Compound	System	Theory	Remark	Zn 1s binding energy shift in the initial-state approximation, relative to the Zn mean in the pristine film [eV]	Zn 1s BE shift (initial state only, same atom, defective minus pristine) [eV]
amorphous InZnO_x (In/Zn = 5/1)	Zn atom (neighbours O at 1.90, 1.92 and 1.95 Å; H at 1.74 Å; nearest metal In at 2.84 Å; 1.74 Å from the defect) at interstitial H (charge -1; as H on metal; nearest metals Zn at 1.7 Å, In at 2.2 Å, In at 2.4 Å, Zn at 3.1 Å and In at 3.1 Å)	DFT-r2SCAN	not checked against measurements; a learned potential made the glass; usually not the lowest form at this charge; includes a lasting rearrangement of the glass; without the cell's charged background, about 0.2 eV higher per unit of positive charge; with the core hole its sign may differ	0.29	0.40
amorphous Ga-Zn oxide (Ga:Zn = 1:5)	Zn atom (bonded to 4 O; 3.28 Å from the defect) at interstitial H (charge +1; as a hydroxyl; nearest metals Zn at 2.3 Å, Zn at 2.4 Å, Zn at 2.4 Å, Ga at 2.6 Å and Zn at 3.1 Å)	DFT-r2SCAN	not checked against measurements; a learned potential made the glass; includes a lasting rearrangement of the glass; without the cell's charged background, about 0.2 eV higher per unit of positive charge; with the core hole its sign may differ	-0.35	0.00
amorphous InZnO_x (In/Zn = 1/5)	Zn atom (bonded to 4 O; 3.31 Å from the defect) at an O vacancy (charge +2; the missing O was bonded to 4 Zn; nearest metals Zn at 1.7 Å, Zn at 2.4 Å, Zn at 2.7 Å, Zn at 2.9 Å and In at 3.1 Å)	DFT-r2SCAN	not checked against measurements; a learned potential made the glass; includes a lasting rearrangement of the glass; without the cell's charged background, about 0.2 eV higher per unit of positive charge; with the core hole its sign may differ	-0.30	-0.01
amorphous InZnO_x (In/Zn = 1/2)	Zn atom (with a share of the trapped electrons; neighbours O at 1.95, 2.01 and 2.07 Å; nearest metal Zn at 2.53 Å; 1.65 Å from the defect) at an O vacancy (charge 0; the missing O was bonded to 1 In and 3 Zn; nearest metals Zn at 1.5 Å, Zn at 1.7 Å, Zn at 1.8 Å, In at 2.8 Å and In at 2.9 Å)	DFT-r2SCAN	not checked against measurements; a learned potential made the glass; with the core hole its sign may differ	0.72	0.90
amorphous indium gallium zinc oxide with an atomic ratio of In:Ga:Zn = 1:3:2	Zn atom (bonded to 4 O and 1 H; to 4 O without the defect; 1.53 Å from the defect) at an O vacancy holding two H (charge +2; as one H on metal and a hydroxyl; the missing O was bonded to 2 Ga and 2 Zn; nearest metals Zn at 1.5 Å, Ga at 1.9 Å, Zn at 2.2 Å, Ga at 2.3 Å and Ga at 3.3 Å)	DFT-r2SCAN	not checked against measurements; a learned potential made the glass; without the cell's charged background, about 0.2 eV higher per unit of positive charge; with the core hole its sign may differ	0.00	0.00
amorphous In-Ga-Zn oxide (In:Ga:Zn = 2:1:3)	Zn atom (bonded to 4 O; 3.77 Å from the defect) at an O vacancy (charge +2; the missing O was bonded to 2 In and 2 Zn; nearest metals In at 2.3 Å, In at 2.6 Å, Zn at 2.7 Å, Zn at 3.0 Å and Zn at 3.1 Å)	DFT-r2SCAN	not checked against measurements; a learned potential made the glass; without the cell's charged background, about 0.2 eV higher per unit of positive charge; with the core hole its sign may differ	0.10	0.18
amorphous indium gallium zinc oxide with an atomic ratio of In:Ga:Zn = 1:3:6	Zn atom (bonded to 4 O; 2.78 Å from the defect) at interstitial H (charge -1; as a hydroxyl; nearest metals Ga at 2.3 Å, Zn at 2.3 Å, Zn at 2.6 Å, Zn at 2.7 Å and Zn at 2.8 Å)	DFT-r2SCAN	not checked against measurements; a learned potential made the glass; metals trap two of the electrons, and in HSE06 such forms are almost never as stable as charge +1; without the cell's charged background, about 0.2 eV higher per unit of positive charge; with the core hole its sign may differ	-0.24	-0.16
amorphous GaZnO_x (Ga/Zn = 1/2)	Zn atom (bonded to 4 O; 3.97 Å from the defect) at an O vacancy holding one H (charge -1; as H on metal; the missing O was bonded to 1 Ga and 2 Zn; nearest metals Zn at 1.3 Å, Zn at 2.0 Å, Ga at 2.7 Å, Ga at 3.2 Å and Ga at 3.4 Å)	DFT-r2SCAN	not checked against measurements; a learned potential made the glass; metals trap two of the electrons, and in HSE06 such forms are almost never as stable as charge +1; without the cell's charged background, about 0.2 eV higher per unit of positive charge; with the core hole its sign may differ	0.17	0.02
amorphous InZnO_x (In/Zn = 2/1)	Zn atom (bonded to 5 O; 3.45 Å from the defect) at interstitial H (charge -1; as a hydroxyl; nearest metals In at 2.4 Å, In at 2.5 Å, In at 2.6 Å, Zn at 2.6 Å and In at 2.9 Å)	DFT-r2SCAN	not checked against measurements; a learned potential made the glass; the structure isn't a minimum in HSE06; it may ionize in a larger cell; metals trap two of the electrons, and in HSE06 such forms are almost never as stable as charge +1; includes a lasting rearrangement of the glass; without the cell's charged background, about 0.2 eV higher per unit of positive charge; with the core hole its sign may differ	-0.50	0.13
amorphous indium gallium zinc oxide with an atomic ratio of In:Ga:Zn = 1:1:2	Zn atom (bonded to 4 O; 3.70 Å from the defect) at an O vacancy (charge +2; the missing O was bonded to 1 In and 2 Ga; nearest metals Ga at 1.8 Å, In at 2.4 Å, Ga at 2.7 Å, Ga at 3.2 Å and In at 3.6 Å)	DFT-r2SCAN	not checked against measurements; a learned potential made the glass; without the cell's charged background, about 0.2 eV higher per unit of positive charge; with the core hole its sign may differ	0.04	0.14
amorphous indium gallium zinc oxide with an atomic ratio of In:Ga:Zn = 2:1:2	Zn atom (bonded to 4 O and 1 H; to 4 O without the defect; 1.83 Å from the defect) at interstitial H (charge -1; as H on metal; nearest metals Zn at 1.7 Å, Zn at 1.8 Å, In at 3.0 Å, Ga at 3.0 Å and In at 3.2 Å)	DFT-r2SCAN	not checked against measurements; a learned potential made the glass; usually not the lowest form at this charge; without the cell's charged background, about 0.2 eV higher per unit of positive charge; with the core hole its sign may differ	0.33	0.17
amorphous indium gallium zinc oxide with an atomic ratio of In:Ga:Zn = 2:3:1	Zn atom (bonded to 4 O; 2.63 Å from the defect) at interstitial H (charge +1; as a hydroxyl; nearest metals Ga at 2.6 Å, Zn at 2.6 Å, In at 2.7 Å, In at 2.7 Å and In at 2.7 Å)	DFT-r2SCAN	not checked against measurements; a learned potential made the glass; the structure isn't a minimum in HSE06; includes a lasting rearrangement of the glass; without the cell's charged background, about 0.2 eV higher per unit of positive charge; with the core hole its sign may differ	0.27	0.35
amorphous InZnO_x (In/Zn = 1/3)	Zn atom (neighbours O at 1.94, 1.98 and 2.00 Å; H at 1.64 Å; nearest metal Zn at 2.74 Å; 1.64 Å from the defect) at an O vacancy holding one H (charge -1; as H on metal; the missing O was bonded to 2 In and 2 Zn; nearest metals Zn at 1.9 Å, In at 1.9 Å, Zn at 2.1 Å, In at 2.4 Å and Zn at 2.7 Å)	DFT-r2SCAN	not checked against measurements; a learned potential made the glass; it may ionize in a larger cell; metals trap two of the electrons, and in HSE06 such forms are almost never as stable as charge +1; without the cell's charged background, about 0.2 eV higher per unit of positive charge; with the core hole its sign may differ	0.32	0.35
amorphous In-Ga-Zn oxide (In:Ga:Zn = 1:1:4)	Zn atom (bonded to 4 O; 3.30 Å from the defect) at an O vacancy with one H 2.9 Å away (charge -1; as H on metal; the missing O was bonded to 4 Zn; the metals nearest to the vacant site are Zn at 1.1 Å, Zn at 1.6 Å, Zn at 2.2 Å, Zn at 3.2 Å and Zn at 3.3 Å)	DFT-r2SCAN	not checked against measurements; a learned potential made the glass; metals trap two of the electrons, and in HSE06 such forms are almost never as stable as charge +1; includes a lasting rearrangement of the glass; without the cell's charged background, about 0.2 eV higher per unit of positive charge; with the core hole its sign may differ	-0.26	0.04
amorphous indium gallium zinc oxide with an atomic ratio of In:Ga:Zn = 3:1:2	Zn atom (bonded to 4 O; 3.56 Å from the defect) at an O vacancy with one H 2.8 Å away (charge -1; as H on metal; the missing O was bonded to 1 In, 1 Ga and 2 Zn; the metals nearest to the vacant site are Ga at 1.5 Å, In at 1.8 Å, Zn at 2.7 Å, Zn at 2.9 Å and Zn at 3.0 Å)	DFT-r2SCAN	not checked against measurements; a learned potential made the glass; it may ionize in a larger cell; metals trap two of the electrons, and in HSE06 such forms are almost never as stable as charge +1; without the cell's charged background, about 0.2 eV higher per unit of positive charge; with the core hole its sign may differ	0.24	0.22
amorphous indium gallium zinc oxide with an atomic ratio of In:Ga:Zn = 5:1:6	Zn atom (neighbours O at 1.97, 1.98 and 1.98 Å; H at 1.59 Å; nearest metal Zn at 2.84 Å; 1.59 Å from the defect) at an O vacancy with one H 2.5 Å away (charge -1; as H on metal; the missing O was bonded to 2 In and 2 Zn; the metals nearest to the vacant site are In at 1.6 Å, In at 1.9 Å, In at 2.5 Å, Zn at 2.5 Å and Zn at 2.8 Å)	DFT-r2SCAN	not checked against measurements; a learned potential made the glass; it may ionize in a larger cell; metals trap two of the electrons, and in HSE06 such forms are almost never as stable as charge +1; includes a lasting rearrangement of the glass; without the cell's charged background, about 0.2 eV higher per unit of positive charge; with the core hole its sign may differ	0.32	0.61
low-density non-crystalline InGaZnO4 (mass density 5.24 g/cm³)	Zn atom (bonded to 5 O; 3.44 Å from the defect) at an O vacancy (charge +2; the missing O was bonded to 1 In and 2 Ga; nearest metals Ga at 2.0 Å, In at 2.6 Å, Zn at 2.8 Å, Ga at 2.8 Å and Ga at 3.2 Å)	DFT-r2SCAN	not checked against measurements; a learned potential made the glass; includes a lasting rearrangement of the glass; without the cell's charged background, about 0.2 eV higher per unit of positive charge; with the core hole its sign may differ	-0.43	0.00
amorphous indium gallium zinc oxide with an atomic ratio of In:Ga:Zn = 3:1:1	Zn atom (bonded to 4 O; 3.93 Å from the defect) at an O vacancy (charge 0; the missing O was bonded to 2 In and 2 Zn; nearest metals Zn at 1.6 Å, Zn at 1.8 Å, In at 1.8 Å, In at 2.5 Å and Zn at 3.7 Å)	DFT-r2SCAN	not checked against measurements; a learned potential made the glass; with the core hole its sign may differ	0.05	0.12
amorphous In-Zn oxide (In:Zn = 1:1)	Zn atom (bonded to 4 O; 3.69 Å from the defect) at an O vacancy (charge +2; the missing O was bonded to 1 In and 2 Zn; nearest metals Zn at 2.1 Å, Zn at 2.1 Å, In at 2.5 Å, In at 3.4 Å and Zn at 3.5 Å)	DFT-r2SCAN	not checked against measurements; a learned potential made the glass; without the cell's charged background, about 0.2 eV higher per unit of positive charge; with the core hole its sign may differ	0.15	0.60
amorphous indium gallium zinc oxide with an atomic ratio of In:Ga:Zn = 3:2:1	Zn atom (bonded to 4 O; 2.04 Å from the defect) at an O vacancy with one H 3.5 Å away (charge -1; as H on metal; the missing O was bonded to 1 Ga and 3 Zn; the metals nearest to the vacant site are Zn at 1.5 Å, Ga at 1.7 Å, Zn at 2.0 Å, In at 3.3 Å and Ga at 3.5 Å)	DFT-r2SCAN	not checked against measurements; a learned potential made the glass; metals trap two of the electrons, and in HSE06 such forms are almost never as stable as charge +1; without the cell's charged background, about 0.2 eV higher per unit of positive charge; with the core hole its sign may differ	0.18	0.51
amorphous In-Ga-Zn oxide (In:Ga:Zn = 1:4:1)	Zn atom (bonded to 4 O; to 5 O without the defect; 2.42 Å from the defect) at an O vacancy (charge +2; the missing O was bonded to 2 Ga and 2 Zn; nearest metals Ga at 2.0 Å, Zn at 2.4 Å, Ga at 2.8 Å, Zn at 2.9 Å and Zn at 3.3 Å)	DFT-r2SCAN	not checked against measurements; a learned potential made the glass; without the cell's charged background, about 0.2 eV higher per unit of positive charge; with the core hole its sign may differ	-0.21	0.33
amorphous indium gallium zinc oxide with an atomic ratio of In:Ga:Zn = 1:2:1	Zn atom (bonded to 4 O; to 5 O without the defect; 2.51 Å from the defect) at an O vacancy with one H 3.9 Å away (charge -1; as H on metal; the missing O was bonded to 1 In, 2 Ga and 1 Zn; the metals nearest to the vacant site are Ga at 1.8 Å, In at 2.0 Å, In at 2.2 Å, Zn at 2.5 Å and In at 3.2 Å)	DFT-r2SCAN	not checked against measurements; a learned potential made the glass; the structure isn't a minimum in HSE06; metals trap two of the electrons, and in HSE06 such forms are almost never as stable as charge +1; without the cell's charged background, about 0.2 eV higher per unit of positive charge; with the core hole its sign may differ	0.00	-0.28
amorphous GaZnO_x (Ga/Zn = 1/1)	Zn atom (bonded to 4 O; 3.91 Å from the defect) at an O vacancy holding two H (charge +2; as one H on metal and a hydroxyl; the missing O was bonded to 2 Ga and 1 Zn; nearest metals Zn at 1.7 Å, Ga at 1.8 Å, Ga at 3.0 Å, Ga at 3.1 Å and Ga at 3.6 Å)	DFT-r2SCAN	not checked against measurements; a learned potential made the glass; includes a lasting rearrangement of the glass; without the cell's charged background, about 0.2 eV higher per unit of positive charge; with the core hole its sign may differ	-0.01	-0.09
amorphous indium gallium zinc oxide with an atomic ratio of In:Ga:Zn = 2:1:1	Zn atom (bonded to 4 O; 2.92 Å from the defect) at an O vacancy (charge +2; the missing O was bonded to 1 In, 2 Ga and 1 Zn; nearest metals In at 1.9 Å, Ga at 2.2 Å, Zn at 2.2 Å, Ga at 2.3 Å and Zn at 2.9 Å)	DFT-r2SCAN	not checked against measurements; a learned potential made the glass; without the cell's charged background, about 0.2 eV higher per unit of positive charge; with the core hole its sign may differ	0.00	-0.17